At the r2SCAN+rVV10 with HSE06 band edges level, W0.5Mo0.5Te2/MoS2 bilayer (remark: this method failed a lab check: barrier for holes) shows a valence band offset ΔEv (positive if lower in the top layer) of -1.258 eV.
At the r2SCAN+rVV10 with HSE06 band edges level, GaGeTe/PbI2 bilayer (remark: this method failed a lab check: barrier for holes) shows a valence band offset ΔEv (positive if lower in the top layer) of -1.488 eV.
According to r2SCAN+rVV10 with HSE06 band edges, In2Se3-tet on SiH (remark: this method failed a lab check: barrier for holes) has a valence band offset ΔEv (positive if lower in the top layer) of -0.046 eV.
According to r2SCAN+rVV10 with HSE06 band edges, PtSeS/W0.25Mo0.75S2 bilayer (remark: this method failed a lab check: barrier for holes) has a valence band offset ΔEv (positive if lower in the top layer) of 0.558 eV.
At the r2SCAN+rVV10 with HSE06 band edges level, W0.75Mo0.25Te2/MoSTe bilayer (remark: this method failed a lab check: barrier for holes) shows a valence band offset ΔEv (positive if lower in the top layer) of 0.053 eV.
At the r2SCAN+rVV10 with HSE06 band edges level, MoTeSe/MoSSe bilayer (remark: this method failed a lab check: barrier for holes) shows a valence band offset ΔEv (positive if lower in the top layer) of 0.164 eV.
At the r2SCAN+rVV10 with HSE06 band edges level, PtSSe/W0.75Mo0.25Se2 bilayer (remark: this method failed a lab check: barrier for holes) shows a valence band offset ΔEv (positive if lower in the top layer) of 0.636 eV.
At the r2SCAN+rVV10 with HSE06 band edges level, Mo0.75W0.25Se2 on MoTeSe (remark: this method failed a lab check: barrier for holes) shows a valence band offset ΔEv (positive if lower in the top layer) of -0.223 eV.
According to r2SCAN+rVV10 with HSE06 band edges, ZrS2/SnSe2 bilayer (remark: this method failed a lab check: barrier for holes) has a valence band offset ΔEv (positive if lower in the top layer) of 0.456 eV.
According to r2SCAN+rVV10 with HSE06 band edges, PbI2/Bi2Te2Se bilayer (remark: this method failed a lab check: barrier for holes) has a valence band offset ΔEv (positive if lower in the top layer) of 1.118 eV.
According to r2SCAN+rVV10 with HSE06 band edges, phosphorene/MgPSe3 bilayer (remark: this method failed a lab check: barrier for holes) has a valence band offset ΔEv (positive if lower in the top layer) of -1.211 eV.
At the r2SCAN+rVV10 with HSE06 band edges level, WSeTe on Mo0.75W0.25Te2 (remark: this method failed a lab check: barrier for holes) shows a valence band offset ΔEv (positive if lower in the top layer) of -0.298 eV.
According to r2SCAN+rVV10 with HSE06 band edges, Sb2Te3/SnS2 bilayer (remark: unreliable, as it has next to no gap; this method failed a lab check: barrier for holes) has a valence band offset ΔEv (positive if lower in the top layer) of -2.018 eV.
At the r2SCAN+rVV10 with HSE06 band edges level, SnSe2/W0.5Mo0.5Te2 bilayer (remark: unreliable, as it has next to no gap; this method failed a lab check: barrier for holes) shows a valence band offset ΔEv (positive if lower in the top layer) of 1.249 eV.
At the r2SCAN+rVV10 with HSE06 band edges level, WSSe on PtSSe (remark: this method failed a lab check: barrier for holes) shows a valence band offset ΔEv (positive if lower in the top layer) of -0.744 eV.
At the r2SCAN+rVV10 with HSE06 band edges level, W0.25Mo0.75Te2/PtSe2 bilayer (remark: this method failed a lab check: barrier for holes) shows a valence band offset ΔEv (positive if lower in the top layer) of -0.703 eV.